Simulation summary

Compound  Functional  Ni-N internuclear distance to the outgoing ligand in the undissociated reactant [Å]  Summed Wiberg-Mayer bond order to the departing ligand  Relaxed bond force constant k_relaxed for the bond that dissociates [N/m]  net charge on the dissociating ligand in the undissociated reactant from Bader analysis [e]  Electronic dissociation energy to frozen fragments [kJ/mol]
gas-phase reaction Ni(CO)3(N2) → Ni(CO)3 + N2  PBE0-D3(BJ)  1.919  0.29  96  -0.10  65